First-principles data

r2SCAN+rVV10 run on Ir2P (space group Fm-3m), (111) surface, 16.1 Å film finished: work function φ = 5.12 eV